Calculations on an O atom (bonded to 2 In, 1 Ga and 1 Zn; 3.09 Å from the defect) at interstitial H (charge +1; as a hydroxyl; nearest metals Zn at 2.3 Å, Zn at 2.4 Å, Ga at 2.4 Å, Ga at 2.5 Å and In at 3.0 Å) in amorphous mixed oxide of indium, gallium and zinc in the atomic proportions 2:3:1 with HSE06 on r²SCAN geometries (remark: such values missed their lab check; a learned potential made the glass) yield a NQCC C_Q for ¹⁷O of 2.44 MHz.
Calculations on an O atom (bonded to 4 Zn; 2.68 Å from the defect) at an O vacancy holding two H (charge 0; as two H on metals; the missing O was bonded to 1 Ga and 3 Zn; nearest metals Ga at 1.7 Å, Zn at 2.2 Å, Zn at 2.4 Å, Zn at 2.5 Å and Zn at 3.3 Å) in amorphous gallium zinc oxide with an atomic Ga:Zn ratio of 1:2 with LAK on r²SCAN geometries (remark: such values missed their lab check; a learned potential made the glass; includes a lasting rearrangement of the glass) yield a NQCC C_Q for ¹⁷O of 2.80 MHz.